Simulation summary

| Compound | Space group | Functional | ΔEf [eV atom⁻¹] |
|---|---|---|---|
| Ba2BeZrS5 | Cmc21 | r2SCAN+rVV10 | -2.0 |
| CaRu2Ge2 | Fddd | r2SCAN meta-GGA | -0.5 |
| TiFePd2 | P4/mmm | r2SCAN meta-GGA | -0.4 |
| BaCoCm2S5 | I4/mcm | r2SCAN meta-GGA | -1.9 |
| Cs4HBr2F | P2/m | r2SCAN+rVV10 | -1.8 |
| Mg6AgIn2 | P-62m | r2SCAN meta-GGA | -0.1 |
| C14H9BrN2 | P21 | r2SCAN+rVV10 | 0.0 |
| La2CuAg3Al4 | P-4m2 | r2SCAN meta-GGA | -0.4 |
| MnSnRuO6 | P42nm | r2SCAN+U | -1.7 |
| La2Pd8Sb | Amm2 | r2SCAN meta-GGA | -0.7 |
| Y2Pt3Al4Si | P-4m2 | r2SCAN meta-GGA | -1.0 |
| Y3Zr3CuTe2 | P-62m | r2SCAN meta-GGA | -0.7 |